- GeSi<sub>2</sub>N<sub>4</sub> [R3m, no. 160], O on the N site (site 4 of 4), 1 in 16: PBE+D3 (remark: doubtful: it includes the strain energy of another functional's geometry) substitution energy -0.71 eV
- Ge<sub>4</sub>Si [C2/m, no. 12], (100) facet, 11.5 Å film, hydrogen-capped: GGA-PBEsol ionization energy 4.57 eV
- HfTiNbN3 [I4mm], neutral Nb-on-Ti antisite, 30-atom cell: r2SCAN+rVV10 density of states within about 0.4 eV of the Fermi level 0.329 states/eV per atom
- AlGa<sub>3</sub>Sb<sub>4</sub> [P3m1, no. 156], As on the Sb site (site 1 of 4), 1 in 16: r²SCAN substitution energy -0.21 eV